First-principles data

compound	system	theory	remark	E^f (q = 0) [eV]	E^f (q = -1) [eV]	E^f (q = -2) [eV]	E^f (q = -3) [eV]
near-interface V_Ga at HfO2/GaN(0001)	4.2 Å into the GaN from interface 2, the N face, (000-1), of GaN against HfO2, at a site bonded to 4 N, Fermi level at the VBM of GaN, against α-Ga	HISS	one site in one model; a hybrid's energy for a metal is a doubtful reference; not checked against measurements	8.08	9.68	11.75	14.25